DFT results

With SevenNet-l3i5+D3(BJ) (machine-learned potential), we obtain for Cu2TeF6 (#162) (remark: doubtful: the cell is unstable against strain in DFT) a c11 of 74.53 GPa, a c12 of 65.44 GPa, a c13 of 65.61 GPa, a c33 of 73.17 GPa and a c44 of -12.72 GPa. With DFT-PBEsol, we obtain for ZrIr2In (#225) (remark: doubtful: the cell is unstable against strain in DFT) a c11 of 99.86 GPa, a c12 of 268.0 GPa and a c44 of 97.85 GPa. Calculations on KVI3 (#194) with DFT-PBEsol (remark: not the ground state) yield a c11 of 27.00 GPa, a c12 of 11.39 GPa, a c13 of 7.01 GPa, a c33 of 28.49 GPa, a c44 of -4.40 GPa and a maximum site-projected spin moment of 2.693 μB. Calculations on Li2GaF5 (#123) with HISS (remark: doubtful: the cell is unstable against strain in DFT) yield a c11 of 64.31 GPa, a c12 of 4.85 GPa, a c13 of 4.34 GPa, a c33 of 166.9 GPa and a c44 of -85.02 GPa. With DFT-PBEsol, we obtain for PtLiZn (#107) (remark: doubtful: the cell is unstable against strain in DFT) a c11 of 83.84 GPa, a c12 of 122.8 GPa, a c13 of 94.17 GPa, a c33 of 144.9 GPa and a c44 of 80.21 GPa. With PET-OMAD-S (machine-learned potential), we obtain for MgLa2Al (#225) a c11 of 41.43 GPa, a c12 of 42.51 GPa and a c44 of 33.84 GPa. With rVV10, we obtain for TaPtS3Se (#156) (remark: doubtful: the cell is unstable against strain in DFT) a c11 of 86.25 GPa, a c12 of 95.39 GPa, a c13 of 19.43 GPa, a c33 of 53.56 GPa and a c44 of -1.61 GPa. With HISS, we obtain for Fe3In (#221) (remark: doubtful: the run may have ended in a false, metastable or unconverged electronic or spin state) a c11 of 29.78 GPa, a c12 of 69.89 GPa and a c44 of -134.8 GPa. With DFT-PBEsol, we obtain for NaICl2 (#166) (remark: doubtful: the cell is unstable against strain in DFT) a c11 of 11.39 GPa, a c12 of 24.76 GPa, a c13 of 4.77 GPa, a c33 of 19.07 GPa and a c44 of 7.40 GPa. With PET-OMat-S (machine-learned potential), we obtain for Na2ZnO2 (#139) a c11 of 61.11 GPa, a c12 of 24.52 GPa, a c13 of 22.29 GPa, a c33 of 145.3 GPa and a c44 of -29.88 GPa. With DFT-PBEsol, we obtain for ordered CaS0.2Te0.8 (#119) (remark: doubtful: the cell is unstable against strain in DFT) a c11 of 41.08 GPa, a c12 of 52.50 GPa, a c13 of 22.11 GPa, a c33 of 16.65 GPa and a c44 of 2.05 GPa. With MACE-MPA-0 (machine-learned potential), we obtain for PtGeSi (F-43m) (remark: doubtful: the cell is unstable against strain in DFT) a c11 of 90.18 GPa, a c12 of 106.3 GPa and a c44 of -61.01 GPa. With PET-OMat-S (machine-learned potential), we obtain for Ge4As7N (#146) (remark: doubtful: the cell is unstable against strain in DFT) a c11 of 71.39 GPa, a c12 of 51.47 GPa, a c13 of 33.60 GPa, a c33 of 76.57 GPa and a c44 of 4.38 GPa. With DFT-PBEsol, we obtain for Ti2Zn (P-62m) (remark: doubtful: the cell is unstable against strain in DFT) a c11 of 104.2 GPa, a c12 of 129.1 GPa, a c13 of 92.18 GPa, a c33 of 189.6 GPa and a c44 of 44.97 GPa. Calculations on Nb2MoAu (Fm-3m) with MACE-MPA-0 (machine-learned potential) yield a c11 of 163.6 GPa, a c12 of 192.6 GPa and a c44 of 36.49 GPa. Calculations on dititanium nitride (Ti2N) (#166) with PET-OMAD-S (machine-learned potential) (remark: doubtful: the cell is unstable against strain in DFT) yield a c11 of 310.3 GPa, a c12 of 92.17 GPa, a c13 of 81.68 GPa, a c33 of 362.9 GPa and a c44 of 3.67 GPa. With HSEsol, we obtain for MgYZn2Hg (#119) (remark: doubtful: the cell is unstable against strain in DFT) a c11 of 61.21 GPa, a c12 of 91.56 GPa, a c13 of 56.11 GPa, a c33 of 111.8 GPa and a c44 of 42.60 GPa. Calculations on ordered Mg0.25Hg0.75O (#215) with HISS (remark: doubtful: the cell is unstable against strain in DFT) yield a c11 of 126.9 GPa, a c12 of 108.2 GPa and a c44 of -1.06 GPa. Calculations on Cs2AuF (R-3m) with SevenNet-l3i5 (machine-learned potential) yield a c11 of 13.84 GPa, a c12 of 15.22 GPa, a c13 of 8.91 GPa, a c33 of 20.51 GPa and a c44 of 3.93 GPa. Calculations on YCuO3 (#167) with DFT-PBEsol (remark: doubtful: the cell is unstable against strain in DFT) yield a c11 of 67.00 GPa, a c12 of 404.7 GPa, a c13 of 130.0 GPa, a c33 of 254.8 GPa and a c44 of 62.35 GPa. With DFT-PBEsol, we obtain for scheelite yttrium orthoniobate (remark: doubtful: the cell is unstable against strain in DFT) a c11 of 255.4 GPa, a c12 of 130.6 GPa, a c13 of 68.14 GPa, a c33 of 214.6 GPa and a c44 of 34.34 GPa. With SevenNet-0 (machine-learned potential), we obtain for AlLa3Y2 (#123) a c11 of 33.33 GPa, a c12 of 36.07 GPa, a c13 of 33.82 GPa, a c33 of 40.34 GPa and a c44 of 5.12 GPa. Calculations on YMoGe (#129) with PET-OMat-S (machine-learned potential) yield a c11 of 122.7 GPa, a c12 of 137.5 GPa, a c13 of 63.00 GPa, a c33 of 167.7 GPa and a c44 of 59.76 GPa. Calculations on NaK2P (#225) with DFT-PBEsol yield a c11 of 16.46 GPa, a c12 of 19.44 GPa and a c44 of 19.92 GPa.